r²SCAN+rVV10 run on GeSe2 with an amorphous structure, one HF molecule, lowest-energy interstitial site of one cell, centre 3.02 Å from the nearest pristine host atom, shortest contact with the host H···Se 2.25 Å, static configuration (remark: a learned potential made the glass) finished: harmonic wavenumber of the guest with the glass held still (highest mode) = 3480 cm-1, harmonic wavenumber of the guest with the glass held still (2nd highest mode) = 560 cm-1, harmonic wavenumber of the guest with the glass held still (3rd highest mode) = 510 cm-1, harmonic wavenumber of the guest with the glass held still (4th highest mode) = 160 cm-1, harmonic wavenumber of the guest with the glass held still (5th highest mode) = 60 cm-1, harmonic wavenumber of the guest with the glass held still (6th highest mode) = 50 cm-1
r²SCAN+rVV10 run on amorphous InGaZnO4, one Ar atom, at one cell's lowest site, centred 2.29 Å from the nearest atom of the undisturbed glass, closest contact Ar to Zn 2.83 Å, at rest (remark: a learned potential made the glass; bonds of the glass change) finished: harmonic wavenumber of the guest with the glass held still (highest mode) = 170 cm-1, harmonic wavenumber of the guest with the glass held still (2nd highest mode) = 150 cm-1, harmonic wavenumber of the guest with the glass held still (3rd highest mode) = 110 cm-1
r²SCAN+rVV10 run on amorphous GeS2, one CH4 molecule, at one cell's lowest site, centred 3.13 Å from the nearest atom of the undisturbed glass, closest contact H to S 2.91 Å, at rest (remark: a learned potential made the glass) finished: harmonic wavenumber of the guest with the glass held still (13th highest mode) = 120 cm-1, harmonic wavenumber of the guest with the glass held still (14th highest mode) = 110 cm-1, harmonic wavenumber of the guest with the glass held still (15th highest mode) = 100 cm-1